Within AM05, hcp Sn in P63/mmc (remark: doubtful: it includes the strain energy of another functional's geometry) is found to have an energy relative to the diamond structure of 6.78 meV/atom.
SbGaS2Se in Cm was studied in TASK, where its mean electron mass equals 1.15 electron masses.
Within PBEsol, Ag2ZnBr4 in Aem2 (on the lattice of Ag2ZnCl4) is found to have a mean electron mass of 0.25 electron masses.
Within PBEsol, Ca2Au2Cu3 in C2/m (uniaxially strained by -1.2% along [001]) is found to have a density of states within about 0.2 eV of the Fermi level of 0.320 states/eV per atom, an energy relative to the unstrained cell of 0.620 meV/atom and a uniaxial stress, positive in tension of -0.833 GPa.
RbTlP in C2/m was studied in PBEsol, where its lowest optical phonon at the zone centre (negative if imaginary) equals 59.46 cm⁻¹.
CaCoNiGe2 in P4_2/mmc was studied in PBEsol, where its reflectance at 589 nm equals 45.53 %, its refractive index at 589 nm equals 2.589, its extinction coefficient at 589 nm equals 2.476, its refractive index at 193 nm equals 1.707, its extinction coefficient at 193 nm equals 1.894 and its lowest optical phonon at the zone centre (negative if imaginary) equals 82.76 cm⁻¹.
PbFe4As10O22 in P-1 (-0.5% biaxial strain in the (001) plane) was studied in rVV10 (remark: not the ground state), where its lowest optical phonon at the zone centre (negative if imaginary) equals 36.24 cm⁻¹.
Rh2Co in C2/m (uniaxially strained by +1.5% along [010]) was studied in MACE-MPA-0 (machine-learned potential), where its energy relative to the unstrained cell equals 3.111 meV/atom and its uniaxial stress, positive in tension equals 4.887 GPa.